Simulation summary

At the DFT-r2SCAN level, Hf1 Nb1 Si8 Ti4 Zr2 in Pmm2, no. 25 (remark: doubtful: it includes the strain energy of another functional's geometry) shows an energy of formation of -0.5 eV/atom.

According to DFT-PBEsol, the (001) Gd1 O3 Sc1 surface in Pnma, no. 62 (8.2 Å thick film) has a calculated band gap of 2.9 eV.

According to DFT (LDA), a sheet of InAl2GaSe6 in Cm (2 layers) (remark: doubtful) has an electron affinity of 5.6 eV.

At the AM05 level, the (110) Al1 H4 Li1 surface in P-43m, no. 215 (5.7 Å thick film) (remark: doubtful: it includes the strain energy of another functional's geometry) shows a surface energy of 0.1 J/m2.

According to DFT (LDA), the (11-20) Al1 As3 In2 surface in P3m1, no. 156 (8.5 Å thick film) has a calculated smallest direct gap of 0.980 eV.

Experiment gives N4 Sn3 (γ, spinel, Fd-3m) a shear modulus of 64 GPa (nanoindentation). At the DFT-r2SCAN level, N4 Sn3 in I-43d, no. 220 shows a shear modulus (Hill average) of 48.52 GPa, a Young's modulus (Hill average) of 123.8 GPa, an elastic constant C11 of 121.0 GPa, an elastic constant C12 of 77.83 GPa, an elastic constant C44 of 82.67 GPa and a Poisson's ratio (Hill average) of 0.276.

At the DFT-PBEsol level, the O_i^0 defect in O8 Si3 Sn1 in Cmmm, no. 65 (supercell of 24 atoms) shows a calculated widest gap near the Fermi level of 3.454 eV and a calculated gap between filled and empty levels of 3.454 eV.

At the PBE0@PBE level, Hf1 N4 Si2 in R3m, no. 160 shows a calculated band gap of 4.4 eV.